Computed values

When an ultrathin sheet of ZrPtS2Se2 (both in-plane lattice constants changed by +1.5%) is calculated with DFT-LDA (remark: doubtful), the valence band maximum below the vacuum level is 5.69 eV.
We ran DFT (PBEsol) on an ultrathin sheet of TaReS4 and found that its valence band maximum below the vacuum level is 5.72 eV.
When an ultrathin sheet of GeBi2SeTe3 is calculated with DFT-LDA (remark: doubtful), the valence band maximum below the vacuum level is 4.75 eV.
When an ultrathin sheet of HfSnSiGeTe8 is calculated with revPBE (remark: doubtful), the valence band maximum below the vacuum level is 4.59 eV.
When an ultrathin sheet of Sn3Se5S is calculated with LAK (remark: doubtful), the valence band maximum below the vacuum level is 6.56 eV.
When a sheet of ZrSnP2Cl2 is calculated with HSE06 hybrid DFT (remark: doubtful), the valence band maximum below the vacuum level is 6.13 eV.
When an ultrathin sheet of WSSe (uniaxial strain of +4% parallel to the shortest primitive vector) is calculated with HSE06@PBE, the valence band maximum below the vacuum level is 5.57 eV.
We ran PBE+D3(BJ) on an ultrathin sheet of InGaS2 (remark: doubtful) and found that its valence band maximum below the vacuum level is 6.55 eV.
When an ultrathin sheet of WS2 (tungsten disulfide) is calculated with PBE+D3(BJ), the valence band maximum below the vacuum level is 5.68 eV.
When an ultrathin sheet of PtSe2 (platinum diselenide) is calculated with DFT-LDA, the valence band maximum below the vacuum level is 5.90 eV.
We ran DFT (PBEsol) on an ultrathin sheet of Ge4P2BrCl (+1.5% in-plane uniaxial strain perpendicular to the shortest lattice vector) (remark: doubtful) and found that its valence band maximum below the vacuum level is 5.42 eV.
We ran HSE06@PBE on an ultrathin sheet of In4AlGaS6 (remark: doubtful) and found that its valence band maximum below the vacuum level is 6.92 eV.
When a sheet of Bi5SbSeTe8 (+2% biaxial strain in its plane) is calculated with revPBE+D3(BJ), the valence band maximum below the vacuum level is 5.33 eV.
We ran HSE06 hybrid DFT on an ultrathin sheet of In2TeSe (remark: doubtful) and found that its valence band maximum below the vacuum level is 6.06 eV.
We ran DFT (PBEsol) on an ultrathin sheet of SnGeRhVSe6 (remark: doubtful) and found that its valence band maximum below the vacuum level is 4.39 eV.
We ran r2SCAN meta-GGA on an ultrathin sheet of GeS (germanium monosulfide) (both in-plane lattice constants changed by +0.5%) and found that its valence band maximum below the vacuum level is 5.37 eV.
When an ultrathin sheet of Sb2Se2Te is calculated with DFT-LDA (remark: doubtful), the valence band maximum below the vacuum level is 5.13 eV.
We ran HSE03 on a sheet of SnYSbTe4 (on the lattice of SnBiSbTe4) (remark: doubtful) and found that its valence band maximum below the vacuum level is 6.25 eV.
When an ultrathin sheet of SnSb2Te4 is calculated with r2SCAN meta-GGA, the valence band maximum below the vacuum level is 5.03 eV.
When an ultrathin sheet of WMoSe3Te (uniaxial strain of -0.75% parallel to the shortest primitive vector) is calculated with rev-vdW-DF2 (remark: doubtful), the valence band maximum below the vacuum level is 5.49 eV.
We ran DFT (PBE) on an ultrathin sheet of Zr2Se3S3 (both in-plane lattice constants changed by +2%) (remark: doubtful) and found that its valence band maximum below the vacuum level is 5.35 eV.
We ran DFT (PBE) on an ultrathin sheet of MnCl2 (manganese(II) chloride) (remark: not the ground state) and found that its valence band maximum below the vacuum level is 6.39 eV.
When an ultrathin sheet of GeSe (germanium selenide) is calculated with PW91, the valence band maximum below the vacuum level is 4.79 eV.
When an ultrathin sheet of BiSbSe3 (both in-plane lattice constants changed by +2%) is calculated with DFT (PBE), the valence band maximum below the vacuum level is 5.80 eV.